First-principles data

We ran DFT-PBE on a (110) surface slab of AlCu (film thickness ~8 Å) and found that its workfunction is 4.49 eV.
When ZrTa3C4 in Pm-3m is calculated with revTPSS (remark: doubtful: it includes the strain energy of another functional's geometry), the formation energy referenced to the Fm-3m phases of TaC and ZrC is -2.729 meV per atom.
When an atomically thin sheet of Ga₆Te₃SeS₂ is calculated with DFT-PBEsol (remark: doubtful), the ionization potential (IP) is 5.54 eV.
When a Nb dopant on a Ti site (site 2 of 2) in ordered Zr₀.₂₅Ti₀.₇₅O₂ in C222 (1 out of 9) is calculated with optB86b-vdW, the calculated width of the largest electronic gap close to EF is 2.303 eV and the calculated energy of the lowest unoccupied state relative to the highest occupied state is 0.000 eV.
In the lab, TiO2 (phase not stated) shows a band gap of 3.0 eV (bulk). We ran DFT (LDA) on TiO2 in Pnma and found that its calculated VBM–CBM gap is 2.79 eV.
When PbGeBi₂Te₅ in P1 is calculated with DFT-PBEsol, the average volume per atom is 33.0 Å³ per atom.
When the (11-20) facet of LiAlS₂ (lithium aluminum disulfide) in R3m (11.3 Å slab) is calculated with DFT (r2SCAN), the E_vac − E_CBM is 3.56 eV.
In experiments on the (110) surface of GaP (F-43m), the electron affinity is 3.45 eV (single crystal, (110) face, cleaved surface, approximate preliminary value, photoemission). When a (110)-oriented zinc blende gallium monophosphide surface (9.7 Å slab) is calculated with LAK, the E_vac − E_CBM is 4.13 eV.
When neutral Se on the S site in NbPtSSe₃ in P3m1 (24-atom supercell, referenced to the pure elements) is calculated with DFT (r2SCAN) (remark: doubtful: it includes the strain energy of another functional's geometry), the ΔEf is 0.37 eV.
When a neutral N self-interstitial in ordered Ge₂.₅Si₀.₅N₄ in I-4 (28 atoms per supercell) is calculated with DFT-PBE, the M_tot per cell is 1 Bohr magnetons and the largest local spin magnetic moment μ_spin is 0.387 Bohr magnetons.
We ran DFT-PBE on an As dopant on a Sn site (site 1 of 2) in Ag₂CuSn in Pmm2 (25% As-doped) and found that its electronic density of states near the Fermi level (within about 0.4 eV) is 0.270 states/eV per atom.
When the (001) facet of C2/c clinoferrosilite (iron(II) metasilicate) (5.0 Å slab) is calculated with r²SCAN+rVV10, the ionization potential (IP) is 5.14 eV.